Task: estimate the r2SCAN on HSE06 geometries result for Cu on Zr's site in monoclinic ZrO2 (space group P21/c) (charge 0, spin 1/2, about C1 symmetry, nucleus: Zr with 7 O at 2.04 to 2.27 Å, 4.74 Å from the atom with the most spin) (remark: hardly checked against measurements for such a metal; the isotropic part lacks core polarization; in a test radical the isotropic part was over 25% off the all-electron value).
Answer: Zr-91 spin-dipolar hyperfine constant A_dip (A∥ = A_iso + 2A_dip) -0.82 MHz